compound & symmetry & functional & hydrogenic donor binding energy [meV] & hydrogenic donor radius [Å] & ε_static (point-charge screening) \\
\hline
Zn5Mg2Ge4TeO18 & P3 & GGA-PBEsol & 22.77 & 22.4 & 14.1 \\
barium zinc oxide & P3121 & r2SCAN meta-GGA & 40.76 & 13.0 & 13.6 \\